Task: estimate the r²SCAN+rVV10 result for substitutional Al on an Si site at the coincidence interface between Pnma NiSi(010) and bilayer graphene (substituting for Si 1.4 Å from the interface plane, one solute atom per 1.13 nm², matched at 4:21 surface cells, rotated by 12.6°, graphene strained by 2.4% and 1%) (remark: not checked against measurements; an idealized interface, with no sites tried inside the graphene).
Answer: segregation energy E_seg (zero: solute substituting in bulk NiSi, negative: bound) -0.13 eV

Task: estimate the HSE06 on r²SCAN geometries result for a Ga atom (bonded to 5 O; 3.16 Å from the defect) at an O vacancy (charge 0; the missing O was bonded to 1 In, 1 Ga and 2 Zn; nearest metals Ga at 1.7 Å, Zn at 2.0 Å, In at 2.4 Å, Zn at 2.5 Å and Ga at 3.2 Å) in amorphous 3:2:1 indium-gallium-zinc oxide (remark: such values missed their lab check; a learned potential made the glass; the sign means little, as η is near 1).
Answer: ⁷¹Ga NMR quadrupolar coupling parameter C_Q 13.7 MHz

Task: estimate the HSE06 on r²SCAN geometries result for an O atom (bonded to 1 In and 3 Zn; 3.44 Å from the defect) at interstitial H (charge -1; as a hydroxyl; nearest metals Zn at 2.3 Å, Zn at 2.4 Å, Zn at 2.5 Å, Zn at 2.5 Å and Zn at 2.5 Å) in amorphous In-Zn oxide (In:Zn = 1:3) (remark: such values missed their lab check; a learned potential made the glass; it may ionize in a larger cell; metals trap two of the electrons, and in HSE06 such forms are almost never as stable as charge +1).
Answer: ¹⁷O quadrupole coupling C_Q (eQV_zz/h) -3.92 MHz

Task: estimate the HSE06 on r²SCAN geometries result for a Ga atom (bonded to 4 O; 3.40 Å from the defect) at interstitial H (charge -1; as H on metal; nearest metals Zn at 1.6 Å, Zn at 1.8 Å, Ga at 3.1 Å, Ga at 3.1 Å and Zn at 3.3 Å) in non-crystalline Ga-Zn oxide of metal composition Ga:Zn = 1:1 (remark: such values missed their lab check; a learned potential made the glass; usually not the lowest form at this charge).
Answer: ⁷¹Ga NMR quadrupolar coupling parameter C_Q 21.9 MHz